Simulation summary

When cubic Hg₃Se₂Cl₂ (space group I2₁3) is calculated with r2SCAN+rVV10, the hole effective mass in the heaviest direction is 2.02 m_e, the VB1–VB2 splitting at the VBM is 0.09 eV, the minimum CB to CB+1 separation ΔE_min around the CBM is 0.59 eV and the minimum VB1–VB2 splitting over states near the VBM is 0.00 eV.

We ran r²SCAN on rhombohedral Li₃Cu₃V₂Se₈ (space group R3m) and found that its hole effective mass in the heaviest direction is 2.655 m_e, its VB1–VB2 splitting at the VBM is 0.00 eV and its electron Fermi surface complexity factor is 2.6.

When GdFeO3-type barium zirconium trisulfide is calculated with r2SCAN+rVV10, the hole effective mass in the heaviest direction is 1.81 m_e, the VB1–VB2 splitting at the VBM is 0.03 eV, the minimum CB to CB+1 separation ΔE_min around the CBM is 0.02 eV, the minimum VB1–VB2 splitting over states near the VBM is 0.00 eV, the energy separation between the CBM and the opposite-spin conduction band edge is 0.00 eV and the splitting between the spin-up and spin-down valence band maxima is 0.00 eV.

We ran r²SCAN on CdIn2S4 (space group I-4) and found that its hole effective mass in the heaviest direction is 1.26 m_e, its VB1–VB2 splitting at the VBM is 0.00 eV, its minimum direct CB1–CB2 splitting near the CBM is 1.82 eV, its minimum VB1–VB2 splitting over states near the VBM is 0.00 eV, its energy separation between the CBM and the opposite-spin conduction band edge is 0.00 eV and its splitting between the spin-up and spin-down valence band maxima is 0.00 eV. Experimentally, CdIn2S4 (Fd-3m) has a hole mass of 0.3 m_e.

When Ac3GaO6 (space group P21/c) is calculated with r²SCAN, the hole effective mass in the heaviest direction is 8.84 m_e, the VB1–VB2 splitting at the VBM is 0.00 eV, the minimum CB to CB+1 separation ΔE_min around the CBM is 0.42 eV, the minimum VB1–VB2 splitting over states near the VBM is 0.00 eV, the energy separation between the CBM and the opposite-spin conduction band edge is 0.00 eV and the splitting between the spin-up and spin-down valence band maxima is 0.00 eV.

When cubic KNa₂Sb (space group Fm3̄m) is calculated with r²SCAN, the hole effective mass in the heaviest direction is 0.928 m_e, the VB1–VB2 splitting at the VBM is 0.00 eV and the largest effective mass of either carrier type along any direction is 0.93 m_e.

When monoclinic Ba₃In₂As₄ (space group C2/c) is calculated with r2SCAN+rVV10, the hole effective mass in the heaviest direction is 1.31 m_e, the VB1–VB2 splitting at the VBM is 0.31 eV, the minimum CB to CB+1 separation ΔE_min around the CBM is 0.16 eV, the minimum VB1–VB2 splitting over states near the VBM is 0.24 eV, the energy separation between the CBM and the opposite-spin conduction band edge is 0.00 eV and the splitting between the spin-up and spin-down valence band maxima is 0.00 eV.

When orthorhombic SrAg₂GeS₄ (space group I222) is calculated with r2SCAN+rVV10, the hole effective mass in the heaviest direction is 0.89 m_e, the VB1–VB2 splitting at the VBM is 1.96 eV, the minimum CB to CB+1 separation ΔE_min around the CBM is 1.41 eV, the minimum VB1–VB2 splitting over states near the VBM is 1.81 eV and the largest effective mass of either carrier type along any direction is 0.89 m_e.

We ran a calculation of effective masses (r2SCAN on HSE06's structure, without spin-orbit coupling) on BaNbO2N (space group Pmc21) (remark: or more) and found that its hole effective mass in the heaviest direction is 50 m_e.

When trigonal CsLiAl₂Sb₂ (space group P3m1) is calculated with r²SCAN, the hole effective mass in the heaviest direction is 1.04 m_e, the density of states effective mass of holes m_dh is 0.81 m_e, the VB1–VB2 splitting at the VBM is 0.87 eV and the minimum VB1–VB2 splitting over states near the VBM is 0.76 eV.

When Ba2BiSbO6 (space group R-3) is calculated with r²SCAN, the hole effective mass in the heaviest direction is 0.82 m_e, the VB1–VB2 splitting at the VBM is 1.17 eV, the minimum CB to CB+1 separation ΔE_min around the CBM is 2.29 eV and the minimum VB1–VB2 splitting over states near the VBM is 1.08 eV.

When orthorhombic CsCuCl₂ (space group Cmcm) is calculated with r2SCAN+rVV10 (remark: or more), the hole effective mass in the heaviest direction is 50 m_e.

When rhombohedral RbK₂Au₃Sb₂ (space group R3̄m) is calculated with r2SCAN+rVV10, the hole effective mass in the heaviest direction is 0.68 m_e, the VB1–VB2 splitting at the VBM is 0.42 eV, the minimum CB to CB+1 separation ΔE_min around the CBM is 0.74 eV and the minimum VB1–VB2 splitting over states near the VBM is 0.00 eV.

When monoclinic indium telluride chloride (space group P2₁/c) is calculated with r2SCAN+rVV10, the hole effective mass in the heaviest direction is 11.6 m_e, the VB1–VB2 splitting at the VBM is 0.33 eV, the minimum CB to CB+1 separation ΔE_min around the CBM is 0.00 eV, the minimum VB1–VB2 splitting over states near the VBM is 0.01 eV, the energy separation between the CBM and the opposite-spin conduction band edge is 0.00 eV and the splitting between the spin-up and spin-down valence band maxima is 0.00 eV.

When perovskite barium tin oxide is calculated with r²SCAN, the hole effective mass in the heaviest direction is 1.94 m_e, the VB1–VB2 splitting at the VBM is 0.00 eV, the minimum direct CB1–CB2 splitting near the CBM is 3.92 eV, the minimum VB1–VB2 splitting over states near the VBM is 0.00 eV, the energy separation between the CBM and the opposite-spin conduction band edge is 0.00 eV and the splitting between the spin-up and spin-down valence band maxima is 0.00 eV.

We ran r²SCAN on tetragonal InSnSeCl (space group P4/nmm) and found that its hole effective mass in the heaviest direction is 0.70 m_e, its VB1–VB2 splitting at the VBM is 0.33 eV, its minimum CB to CB+1 separation ΔE_min around the CBM is 0.00 eV and its minimum VB1–VB2 splitting over states near the VBM is 0.10 eV.

We ran r²SCAN on double perovskite barium indium tantalate and found that its hole effective mass in the heaviest direction is 2.14 m_e, its VB1–VB2 splitting at the VBM is 0.00 eV, its minimum CB to CB+1 separation ΔE_min around the CBM is 0.00 eV and its minimum VB1–VB2 splitting over states near the VBM is 0.00 eV.

We ran r2SCAN+rVV10 on monoclinic copper germanium sulphide and found that its hole effective mass in the heaviest direction is 2.46 m_e, its VB1–VB2 splitting at the VBM is 0.08 eV, its minimum CB to CB+1 separation ΔE_min around the CBM is 0.58 eV, its minimum VB1–VB2 splitting over states near the VBM is 0.03 eV, its energy separation between the CBM and the opposite-spin conduction band edge is 0.00 eV and its splitting between the spin-up and spin-down valence band maxima is 0.00 eV.

We ran r2SCAN+rVV10 on tetragonal Cs₂AuScI₆ (space group P4/mmm) and found that its hole effective mass in the heaviest direction is 1.45 m_e, its VB1–VB2 splitting at the VBM is 0.74 eV, its minimum CB to CB+1 separation ΔE_min around the CBM is 0.78 eV and its minimum VB1–VB2 splitting over states near the VBM is 0.59 eV.

When rock-salt SrO (space group Fm-3m) is calculated with r²SCAN, the hole effective mass in the heaviest direction is 1.41 m_e, the VB1–VB2 splitting at the VBM is 0.00 eV, the minimum CB to CB+1 separation ΔE_min around the CBM is 4.39 eV, the minimum VB1–VB2 splitting over states near the VBM is 0.00 eV, the energy separation between the CBM and the opposite-spin conduction band edge is 0.00 eV and the splitting between the spin-up and spin-down valence band maxima is 0.00 eV.

We ran r2SCAN+rVV10 on orthorhombic Zn₂GaPS₂ (space group Imm2) and found that its hole effective mass in the heaviest direction is 1.67 m_e, its VB1–VB2 splitting at the VBM is 0.06 eV, its minimum direct CB1–CB2 splitting near the CBM is 0.94 eV and its minimum VB1–VB2 splitting over states near the VBM is 0.01 eV.

When orthorhombic bismuth telluride iodide (space group Pnma) is calculated with r2SCAN+rVV10, the hole effective mass in the heaviest direction is 1.56 m_e, the VB1–VB2 splitting at the VBM is 0.10 eV, the minimum CB to CB+1 separation ΔE_min around the CBM is 0.00 eV, the minimum VB1–VB2 splitting over states near the VBM is 0.00 eV, the largest effective mass of either carrier type along any direction is 1.56 m_e and the heavier of the conduction- and valence-band DOS masses is 1.87 m_e.

When cubic Sc₃Ga₅O₁₂ (space group Ia3̄d) is calculated with r²SCAN, the hole effective mass in the heaviest direction is 4.74 m_e, the VB1–VB2 splitting at the VBM is 0.00 eV, the minimum CB to CB+1 separation ΔE_min around the CBM is 0.16 eV, the minimum VB1–VB2 splitting over states near the VBM is 0.00 eV, the energy separation between the CBM and the opposite-spin conduction band edge is 0.00 eV and the splitting between the spin-up and spin-down valence band maxima is 0.00 eV.

We ran r²SCAN on ilmenite-type MgSnO3 (space group R-3) and found that its hole effective mass in the heaviest direction is 3.30 m_e, its VB1–VB2 splitting at the VBM is 0.17 eV, its minimum CB to CB+1 separation ΔE_min around the CBM is 3.20 eV and its minimum VB1–VB2 splitting over states near the VBM is 0.00 eV.

We ran r²SCAN on monoclinic sodium metathioantimonite and found that its hole effective mass in the heaviest direction is 0.913 m_e, its VB1–VB2 splitting at the VBM is 0.83 eV and its largest effective mass of either carrier type along any direction is 6.50 m_e.

We ran a calculation of effective masses (r2SCAN on HSE06's structure, without spin-orbit coupling) on orthorhombic CdInPS (space group Pmn2₁) (remark: or more) and found that its hole effective mass in the heaviest direction is 50 m_e.

We ran r²SCAN on hexagonal bismuth fluoride (space group P6₃/mmc) and found that its hole effective mass in the heaviest direction is 11.79 m_e, its VB1–VB2 splitting at the VBM is 0.02 eV, its minimum CB to CB+1 separation ΔE_min around the CBM is 0.00 eV, its minimum VB1–VB2 splitting over states near the VBM is 0.00 eV, its larger of the average electron and hole effective masses is 2.15 m_e and its heavier-to-lighter carrier mean effective mass ratio is 1.27.

We ran r2SCAN+rVV10 on rhombohedral Sb₂SeS₂ (space group R3m) and found that its hole effective mass in the heaviest direction is 0.50 m_e, its VB1–VB2 splitting at the VBM is 1.84 eV, its minimum CB to CB+1 separation ΔE_min around the CBM is 0.75 eV, its minimum VB1–VB2 splitting over states near the VBM is 1.34 eV and its largest effective mass of either carrier type along any direction is 0.76 m_e.

When α-NaFeO2-type SrHfN2 (space group R-3m) is calculated with r2SCAN+rVV10, the hole effective mass in the heaviest direction is 1.09 m_e, the VB1–VB2 splitting at the VBM is 0.00 eV, the minimum CB to CB+1 separation ΔE_min around the CBM is 4.64 eV, the minimum VB1–VB2 splitting over states near the VBM is 0.00 eV and the limited density-of-states mass m_de for electrons is 0.76 m_e.

We ran r2SCAN+rVV10 on NaBaSb (space group P-62m) and found that its hole effective mass in the heaviest direction is 0.89 m_e, its VB1–VB2 splitting at the VBM is 0.26 eV, its minimum CB to CB+1 separation ΔE_min around the CBM is 0.47 eV, its minimum VB1–VB2 splitting over states near the VBM is 0.18 eV, its energy separation between the CBM and the opposite-spin conduction band edge is 0.00 eV and its splitting between the spin-up and spin-down valence band maxima is 0.00 eV.

We ran r2SCAN+rVV10 on tetragonal CsMnBi (space group P4/nmm) and found that its hole effective mass in the heaviest direction is 38.51 m_e, its VB1–VB2 splitting at the VBM is 0.00 eV, its minimum CB to CB+1 separation ΔE_min around the CBM is 0.00 eV and its minimum VB1–VB2 splitting over states near the VBM is 0.00 eV.

We ran r2SCAN+rVV10 on orthorhombic LiGeBr₃ (space group Pnma) and found that its hole effective mass in the heaviest direction is 3.75 m_e, its VB1–VB2 splitting at the VBM is 0.00 eV, its minimum CB to CB+1 separation ΔE_min around the CBM is 0.00 eV, its minimum VB1–VB2 splitting over states near the VBM is 0.00 eV, its energy separation between the CBM and the opposite-spin conduction band edge is 0.00 eV and its splitting between the spin-up and spin-down valence band maxima is 0.00 eV.